crystal, space group, system, experiment, functional, result
Ru₇Ir intermetallic, Fmm2, -, -, MACE-MPA-0 (machine-learned potential), lowest zone-center optical phonon frequency (negative if imaginary) 119.3 cm⁻¹
HfSn₄Se₉Te, P3m1, using the HfPt₄Se₉Te cell parameters, -, rVV10, lowest zone-center optical phonon frequency (negative if imaginary) 21.50 cm⁻¹
Pd10ZnHg, C2/m, -, -, MACE-MPA-0 (machine-learned potential), lowest zone-center optical phonon frequency (negative if imaginary) 74.12 cm⁻¹
Cd₃Hg₃S₄Se₂, P3m1, -, -, MACE-MPA-0 (machine-learned potential), lowest zone-center optical phonon frequency (negative if imaginary) 17.17 cm⁻¹
ordered Ba₀.₂₅Sr₀.₇₅NiSi, I4mm, "(100) biaxial strain, ε∥ = +2.25%, ε⊥ = 0", -, PET-OMAD-S (machine-learned potential), lowest zone-center optical phonon frequency (negative if imaginary) 38.82 cm⁻¹
Mg2Cd3O5, I4/mmm, -, -, DFT (PBEsol), lowest zone-center optical phonon frequency (negative if imaginary) 71.65 cm⁻¹
cubic Laves phase NbCr₂, -, uniaxial [001] strain of -0.8%, -, PET-OMat-S (machine-learned potential), lowest zone-center optical phonon frequency (negative if imaginary) 188.8 cm⁻¹
Ru5Cu3, Amm2, -, -, MACE-MPA-0 (machine-learned potential), lowest zone-center optical phonon frequency (negative if imaginary) 77.41 cm⁻¹
YbNi₂Si₂ (ytterbium nickel silicide), I4/mmm, biaxially strained by +0.75% in the (100) plane, -, MACE-MPA-0 (machine-learned potential), lowest zone-center optical phonon frequency (negative if imaginary) 125.5 cm⁻¹
BaLaBS₄, C2/m, -, -, SevenNet-0 (machine-learned potential), lowest zone-center optical phonon frequency (negative if imaginary) 51.99 cm⁻¹
NaLaGeO₄, P4/nmm, using the NaLaHfO₄ cell parameters, -, DFT (PBEsol), lowest zone-center optical phonon frequency (negative if imaginary) -55.29 cm⁻¹
ordered Cd₀.₂Mg₀.₈S₀.₄Se₀.₆, R3m, -, -, PET-OMAD-S (machine-learned potential), lowest zone-center optical phonon frequency (negative if imaginary) 29.28 cm⁻¹
Na₂RaSiS₄, I4̄2m, -, -, DFT (r2SCAN), lowest zone-center optical phonon frequency (negative if imaginary) 75.71 cm⁻¹; average high-frequency dielectric constant 3.902; directionally averaged long-wavelength refractive index 1.975; Δn (ne − no) 0.046
BaSrTe2, R3m, -, -, DFT (r2SCAN), lowest zone-center optical phonon frequency (negative if imaginary) 73.17 cm⁻¹; Tr(κL)/3 at 300 K 3.509 W/m-K; phonon thermal conductivity perpendicular to the c-axis at 300 K 3.395 W/m-K; phonon thermal conductivity along the c-axis at 300 K 3.738 W/m-K; average κL at 300 K (isotopically pure) 3.580 W/m-K
LaN2, I4/mmm, -, -, DFT (PBEsol), lowest zone-center optical phonon frequency (negative if imaginary) 97.68 cm⁻¹
bismuth selenide (Bi₂Se₃), P2₁/m, biaxially strained by -4.5% in the (100) plane, "unstrained Bi2Se3 (R-3m): electronic permittivity 29 (in the basal plane, 298 K, from oscillator fit, free-carrier term separated, infrared reflectance)", DFT (r2SCAN), lowest zone-center optical phonon frequency (negative if imaginary) 39.21 cm⁻¹; average high-frequency dielectric constant 12.75; directionally averaged long-wavelength refractive index 3.570
MgCoGe (magnesium cobalt germanide), P4/nmm, biaxially strained by +1.5% in the (001) plane, -, HISS, lowest zone-center optical phonon frequency (negative if imaginary) 157.5 cm⁻¹
NiSiO3, R-3, -2.25% uniaxial strain along [0001], -, DFT (PBEsol), lowest zone-center optical phonon frequency (negative if imaginary) 210.4 cm⁻¹
PbSnS3, C2/m, on the lattice of BaSnS3, -, hybrid DFT (HSE06), lowest zone-center optical phonon frequency (negative if imaginary) -46.43 cm⁻¹
Hg3CdSe4, R3m, on the lattice of Hg3ZnSe4, -, PET-OMat-S (machine-learned potential), lowest zone-center optical phonon frequency (negative if imaginary) 17.93 cm⁻¹
V₄NiPd intermetallic, Cmmm, -, -, SevenNet-l3i5 (machine-learned potential), lowest zone-center optical phonon frequency (negative if imaginary) 46.57 cm⁻¹
AuSnSb (gold tin antimonide), P3m1, -, -, SevenNet-l3i5 (machine-learned potential), lowest zone-center optical phonon frequency (negative if imaginary) 56.11 cm⁻¹
ordered Ga₀.₇₅Al₀.₂₅P₀.₂₅As₀.₇₅, Amm2, biaxially strained by -0.75% in the (001) plane, -, GFN1-xTB (tight binding), lowest zone-center optical phonon frequency (negative if imaginary) 45.28 cm⁻¹
CaMg₆Y intermetallic, P6̄m2, -, -, PET-OMat-S (machine-learned potential), lowest zone-center optical phonon frequency (negative if imaginary) 71.23 cm⁻¹
Ti₆In₂N (titanium indium nitride), P4/mmm, -, -, DFT (PBEsol), lowest zone-center optical phonon frequency (negative if imaginary) 120.5 cm⁻¹; phonon-limited basal-plane resistivity at 300 K 113.6 μΩ·cm; phonon contribution to the c-axis resistivity at 300 K 147.7 μΩ·cm; electron-phonon coupling parameter 0.638; electron mean free path at 300 K 1.642 nm
NbMo₃ intermetallic, Fm3̄m, -, -, MACE-MPA-0 (machine-learned potential), lowest zone-center optical phonon frequency (negative if imaginary) 199.4 cm⁻¹
ZrPt2SSe5, P3m1, "+2.25% uniaxial strain along [0001], other dimensions held", -, r2SCAN+D3(BJ), lowest zone-center optical phonon frequency (negative if imaginary) 21.51 cm⁻¹
In₄BPAs₄, Imm2, -, -, GFN1-xTB (tight binding), lowest zone-center optical phonon frequency (negative if imaginary) -134.7 cm⁻¹
orthorhombic LaGaO3, Pnma, -, -, DFT (PBEsol), lowest zone-center optical phonon frequency (negative if imaginary) 75.16 cm⁻¹; average high-frequency dielectric constant 5.076; directionally averaged long-wavelength refractive index 2.253
Ca₄BiTe₂I, I4/mmm, -, -, DFT (LDA), lowest zone-center optical phonon frequency (negative if imaginary) 51.48 cm⁻¹
Ba₂ZnGe (barium zinc germanide), Fm3̄m, using the Ba₂ZnSn cell parameters, -, hybrid DFT (HSE06), lowest zone-center optical phonon frequency (negative if imaginary) 53.62 cm⁻¹
AlB₂As₃, Imm2, -, -, DFT (r2SCAN), lowest zone-center optical phonon frequency (negative if imaginary) 118.0 cm⁻¹; Tr(κL)/3 at 300 K 108.2 W/m-K; average κL at 300 K (isotopically pure) 109.6 W/m-K